When thiophene adsorbed on α-quartz SiO2(0001) with 9.7 geminal silanols per nm² (molecularly adsorbed at 0.70 per nm²) is calculated with ωB97M-V//r2SCAN+rVV10 (remark: the same calculation in r2SCAN+rVV10 missed its lab check), the adsorption energy (negative if bound) is -0.40 eV. We ran r2SCAN+rVV10 on Hf(OiPr)4 adsorbed on Si(100)-(2×1), with one Cl on each dimer atom (molecularly adsorbed at 0.42 per nm²) (remark: not checked against measurements; counts from the monomer, though the vapour can be largely dimers) and found that its adsorption energy (negative if bound) is -0.82 eV. When EtSH adsorbed on bare monoclinic HfO2(-111) (molecularly adsorbed at 0.76 per nm²) is calculated with RPBE-D3//r2SCAN+rVV10 (remark: not checked against measurements; at best metastable, as a reacted form is lower in r2SCAN+rVV10), the adsorption energy (negative if bound) is -1.00 eV. We ran RPBE//rev-vdW-DF2 on N2H4/TiN(100) with mixed N/Ti termination (remark: the same calculation in rev-vdW-DF2 missed its lab check) and found that its adsorption energy E_ads (negative = bound) is -0.27 eV and its formation energy referenced to gas-phase NH3 and H2 is 1.74 eV. When EtOH adsorbed on diamond(100)-(2×1), with one H on each dimer atom (molecularly adsorbed at 0.99 per nm²) is calculated with RPBE-D3//r2SCAN+rVV10 (remark: not checked against measurements), the adsorption energy (negative if bound) is -0.27 eV. We ran rev-vdW-DF2 on NH3/Mo(110), clean surface (molecularly adsorbed at 0.89 per nm²) (remark: the same calculation in r2SCAN+rVV10 missed its lab check) and found that its adsorption energy (negative if bound) is -1.12 eV. We ran rev-vdW-DF2 on SiCl4/Rh(111), clean surface (molecularly adsorbed at 1.01 per nm²) (remark: the same calculation in r2SCAN+rVV10 missed its lab check; at best metastable, as a reacted form is lower in r2SCAN+rVV10) and found that its adsorption energy (negative if bound) is -0.54 eV. When BuSH adsorbed on amorphous Si3N4 with 4.3 NH2 and 4.3 NH per nm² (molecularly adsorbed at 0.86 per nm²) is calculated with r2SCAN+rVV10 (remark: not checked against measurements; one small patch, and a learned potential made the glass; the surface is metastable, as it has a lower form), the adsorption energy (negative if bound) is -0.77 eV. We ran RPBE-D3//r2SCAN+rVV10 on BF3 on fluorinated alpha-Al2O3(0001) with 15.3 bridge-bonded F per nm² (molecularly adsorbed at 0.73 per nm²) (remark: not checked against measurements) and found that its adsorption energy (negative if bound) is -0.16 eV. When AlMe2Cl adsorbed on Ru(0001), with a quarter layer of O in hcp hollows (2×2) (molecularly adsorbed at 0.99 per nm²) is calculated with r2SCAN+rVV10 (remark: not checked against measurements; counts from the monomer, though the vapour can be largely dimers), the adsorption energy (negative if bound) is -2.34 eV. When Me2S2 adsorbed on bare Cu(111) (molecularly adsorbed at 1.14 per nm²) is calculated with vdW-DF2 (remark: the same calculation in r2SCAN+rVV10 missed its lab check; at best metastable, as a reacted form is lower in r2SCAN+rVV10), the adsorption energy (negative if bound) is -0.56 eV. We ran HSE06-D3//r2SCAN+rVV10 on atomic N adsorbed on hydroxylated bixbyite In2O3(111), with 3.4 bridging OH per nm² (adsorbate density 0.56 nm^-2) (remark: not checked against measurements; the gap nearly closes, so it's sensitive to the cell and method; a bond of the surface opens) and found that its adsorption energy (negative if bound) is -2.21 eV and its E(adsorbate/surface) − E(surface) − ½E(N2) is 2.69 eV.